DFT results

Within ωB97X-D3(BJ), gaseous SiMe2Br2⁻ (doublet, anion of: dibromodimethylsilane) is found to have a ZPE of 2.053 eV.

Ru [P6$_3$/mmc] was studied in r2SCAN (remark: not checked against measurements), where its bulk ballistic conductance per unit area along [10$\bar{1}$0] at room temperature equals 1.41 ×10¹⁵ S/m².